Simulation summary

LiTiRuP (space group F-43m)
functional: PBEsol
harmonic average of the effective mass of holes over crystal directions: 0.797 m₀
G_VRH: 81.92 GPa
modulus of elasticity (Hill average): 213.2 GPa
c11: 242.6 GPa
c12: 147.3 GPa

Zr2SnS6 (space group C2/m, no. 12)
functional: r2SCAN+D3(BJ)
harmonic average of the effective mass of holes over crystal directions: 0.900 m₀
highest Γ-point phonon frequency of the simulation cell: 344.4 cm^-1